Simulation summary

With r2SCAN, we obtain for the BeLiKF₄ (10-10) surface (P6₃) (F termination above 2 K, from the bulk band edges) an electron affinity χ of 0.18 eV.
Calculations on the Mg₂NF (100) surface (I4₁/amd) (Mg₂NF termination above Mg₂NF, from the bulk band edges) with HSE06 yield an electron affinity χ of 1.16 eV.
Calculations on the Mo₆ZrRb₈O₂₄ (110) surface (C2/m) (O termination above Rb and 2 O, from the bulk band edges) with r2SCAN yield an electron affinity χ of 2.51 eV.
With HSE06, we obtain for the GdTlTe₂ (10-14) surface (R-3m) (Te termination above TlGd, from the bulk band edges) an electron affinity χ of 3.03 eV.
With HSE06, we obtain for the tetragonal Cu₂BaS₂ (103) surface (Cu termination above S, from the bulk band edges) an electron affinity χ of 2.99 eV.
Calculations on the (001) surface of Sr3AlAs3 (Cmce) (ending in Sr over 2 Sr, from the bulk band edges) with r2SCAN+rVV10 yield an electron affinity χ of 2.27 eV.
Calculations on the Ge₃F₈ (010) surface (P2₁/c) (2 F termination above GeF, from the bulk band edges) with HSE06 yield an electron affinity χ of 3.08 eV.
With r2SCAN, we obtain for the (100) surface of Ti6Ga2O (Fm-3m) (ending in Ti4O over Ti2Ga2, from the bulk band edges) an electron affinity χ of 4.00 eV.
With r2SCAN, we obtain for the ordered Ba₀.₇₅Sr₀.₂₅O (010) surface (Cmmm) (Ba₂O₂ termination above BaSrO₂, from the bulk band edges) an electron affinity χ of 0.38 eV.
Calculations on the YPS₄ (112) surface (I4₁/acd) (S termination above a half layer of S and S, from the bulk band edges) with HSE06 yield an electron affinity χ of 4.01 eV.
With r2SCAN, we obtain for the Rh₅Sr₆O₁₅ (10-11) surface (R32) (a half layer of O termination above O, from the bulk band edges) an electron affinity χ of 4.48 eV.
With HSE06, we obtain for the α-Mg₂C₃ (011) surface (Mg termination above C, from the bulk band edges) an electron affinity χ of 1.42 eV.
Calculations on the WCaBa₂N₄ (001) surface (Fddd) (Ba termination above Ca, from the bulk band edges) with HSE06 yield an electron affinity χ of 0.27 eV.
Calculations on the CuLa₃O₂S₃ (013) surface (Pnma) (O termination above CuO, from the bulk band edges) with r2SCAN yield an electron affinity χ of 2.50 eV.
Calculations on the ordered In₀.₇₅Al₀.₂₅Sb (110) surface (P-43m) (InAlSb₂ termination above In₂Sb₂, from the bulk band edges) with r2SCAN+rVV10 yield an electron affinity χ of 4.27 eV.
With HSE06, we obtain for the Al₂GeO₄F₂ (100) surface (Pnma) (2 O termination above O, from the bulk band edges) an electron affinity χ of 4.08 eV.
Calculations on the ordered Ge₀.₁₈₇₅Si₀.₈₁₂₅ (12-1) surface (P1) (Ge₂Si₆ termination above GeSi₇, from the bulk band edges) with r2SCAN yield an electron affinity χ of 4.31 eV.
Calculations on the (21-30) surface of BaBAsO5 (P3121) (ending in O (out of BaAsO) over O, BaAs (out of Ba2BAs2O), O, O (out of BO2), O (out of BaAsO), O, BaBAs (out of Ba2BAs2O), BO (out of BO2), 2 O, O, O, O, O, BO (out of BO2) and BaAsO, from the bulk band edges) with HSE06 yield an electron affinity χ of 2.22 eV.
With HSE06, we obtain for the (001) surface of Hg3ZrS2Cl6 (P21/c) (ending in Hg over SCl, from the bulk band edges) an electron affinity χ of 3.76 eV.
With r2SCAN+U+rVV10, we obtain for the C₄H₁₂N₂O₁₀P₂V₂ (001) surface (P2₁/c) (a half layer of H termination above 2 H and VO, from the bulk band edges) an electron affinity χ of 2.80 eV.
With r2SCAN, we obtain for the Cu₇YO₁₂ (100) surface (Im-3) (a half layer of Cu termination above 2 O, from the bulk band edges) an electron affinity χ of 6.27 eV.
Calculations on the (110) surface of Ag2CdSiSeS3 (Cm) (ending in half a plane of Cd over Se, from the bulk band edges) with r2SCAN yield an electron affinity χ of 4.07 eV.
Calculations on the RuAgO₃ (01-12) surface (R-3) (O termination above O, from the bulk band edges) with HSE06 yield an electron affinity χ of 5.49 eV.
Calculations on the MgCa₂O₃ (10-12) surface (P-3m1) (MgCa2O3 termination above MgCa2O3, from the bulk band edges) with HSE06 yield an electron affinity χ of -0.59 eV.